Computed values

* Ge2SSn4Te5 in P3m1: Hartree-Fock calculated energy band gap 3.8 eV
* CaMnO3 in Cmcm: DFT-HSE06 net magnetization 0.6 μ_B/atom
* AsS3F in Pc: r2SCAN+D3(BJ) formation enthalpy -0.5 eV atom⁻¹
* BaZn2 in Imma: WC N(E) within ~0.4 eV of EF 0.687 states/eV per atom